Computed values

## MgSiP0.233As1.767 (space group I-42d), random alloy
HSE06 results
theoretical bandgap energy: 1.81 eV

## YbCrO3 (space group Pnma)
r2SCAN results
theoretical bandgap energy: 0.25 eV

## AgIn0.25Al0.75Te2 (space group I-42d), random alloy
HSE06 results
theoretical bandgap energy: 1.75 eV

## AgInTeSe (space group I-42d, no. 122), chemically disordered alloy
HSE06 results
theoretical bandgap energy: 0.89 eV

## Al0.625Ti0.375N (space group P63mc), random alloy
HSE06 results
theoretical bandgap energy: 0.73 eV

## InxGa1−xN (x = 0.633) (space group P6_3mc, no. 186), chemically disordered alloy
HSE06 results
theoretical bandgap energy: 1.35 eV

## Sr3Si0.375Ge0.625O (space group Pnma, no. 62), chemically disordered alloy
HSE06 results
theoretical bandgap energy: 0.71 eV

## (BixCr1−x)2S3 (x = 0.75) (space group P1, no. 1), chemically disordered alloy
HSE06 results
remark: The cell didn't keep the structure that is given, since its atoms moved up to 1.3 Å from their sites, so its values are those of a distorted form
theoretical bandgap energy: 1.23 eV

## As2S2.688Se0.312 (space group P2_1/c, no. 14), chemically disordered alloy
HSE06 results
theoretical bandgap energy: 2.62 eV

## IrTaO4 (space group I4_1md, no. 109)
r2SCAN results
theoretical bandgap energy: 1.40 eV

## Ba2Ta3.5Nb11.5O32 (space group R-3, no. 148), chemically disordered alloy
HSE06 results
theoretical bandgap energy: 0.64 eV

## VxTi1−xO2 (x = 0.25) (space group Pnma, no. 62), chemically disordered alloy
HSE06 results
theoretical bandgap energy: 2.60 eV

## Zn0.756Sn0.244S (space group F-43m), random alloy
HSE06 results
remark: The cell didn't keep the structure that is given, since its atoms moved up to 1.7 Å from their sites, so its values are those of a distorted form
theoretical bandgap energy: 1.65 eV

## V0.75Mo0.25P4 (space group C2/c), random alloy
HSE06 results
theoretical bandgap energy: 0.85 eV

## Ag0.2Cu1.8ZnSnS4 (space group I-42m), random alloy
HSE06 results
theoretical bandgap energy: 1.14 eV

## MgSixGe1−xP2 (x = 0.125) (space group I-42d, no. 122), chemically disordered alloy
HSE06 results
theoretical bandgap energy: 2.09 eV